Computed values

We ran optB86b-vdW on CaWMnP2 (I-4m2, tetragonal) (remark: doubtful: it includes the strain energy of another functional's geometry) and found that its enthalpy of formation is -0.58 eV/atom.

We ran DFT-LDA on CaZn2O3 (Immm, orthorhombic) and found that its enthalpy of formation is -2.28 eV/atom.

When Mg2Sc3GaO8 (R-3m, rhombohedral) is calculated with SevenNet-0 (machine-learned potential), the enthalpy of formation is -3.01 eV/atom.

We ran PET-MAD-S 1.6 (machine-learned potential) on Sn3Mg2SeTe4 (R3m) and found that its enthalpy of formation is -0.58 eV/atom.